Calculated properties

| Compound | Space group | Method | Result |
|---|---|---|---|
| NpBaCl$_{6}$ | No. 148 | r²SCAN+rVV10 | μ_Np 2.86 μ_B |
| Sr2InSbTe5 | Cmc21 | r²SCAN+rVV10 shifted to the HSE06 gap | theoretical offset of the absorption onset above the band gap 0.54 eV; threshold energy for direct absorption of 10 per micrometer 1.99 eV; linear absorption coefficient (direct transitions, 589 nm) 20 per μm; limiting efficiency of a 0.5-micrometre-thick solar cell based on the direct absorption spectrum 19.5 % |